Cr₃Fe₃Ga₂ (space group Amm2) was studied in SevenNet-l3i5 (machine-learned potential) (remark: doubtful: it relaxed to a cell whose proportions differ from the given one's by over 8%), where its shear modulus (Hill average) equals 38.37 GPa and its Young's modulus (Hill average) equals 107.1 GPa.